Calculated properties

Calculations on a Br interstitial defect in IrSi in Pnma (another low-energy site, Br coordinated by 4 Ir and 5 Si, host Si and Ir displaced off the lattice sites, 1.07 Å from the nearest ideal Ir site) with DFT (r2SCAN) yield a nearest Br–Ir separation of 2.50 Å, a nearest Br–Si separation of 2.51 Å and a Br displacement from the center of the nearest Si vacancy of 1.4 Å.